ZrSiO4 (space group I41/amd) by GGA-PBEsol → hole mass (harmonic mean over directions) 2.370 m_e
La4Y2O9 (space group C2/m) by LDA (VWN) → hole mass (harmonic mean over directions) 1.741 m_e
cubic perovskite barium metatitanate by mBJ (remark: doubtful) → hole mass (harmonic mean over directions) 1.317 m_e
H2ZrTeO6 (space group R-3) by GLLB-SC (remark: doubtful) → hole mass (harmonic mean over directions) 1.329 m_e
ScGaLa2O6 (space group P4/mmm) by DFT-LDA (remark: doubtful) → hole mass (harmonic mean over directions) 0.773 m_e
bismuth sulphide, two-dimensional (2D) nanosheet, +1.5% uniaxial strain along a shortest lattice vector by GGA-PBE (remark: doubtful) → hole mass (harmonic mean over directions) 1.186 m_e
Pb2Hg3K2S8 (space group C2) by r²SCAN+D3(BJ) → hole mass (harmonic mean over directions) 0.943 m_e
GeSb2SeTe3, two-dimensional (2D) nanosheet by revPBE (remark: doubtful: the k-points may have missed a band edge, or a crossing of bands) → hole mass (harmonic mean over directions) 0.381 m_e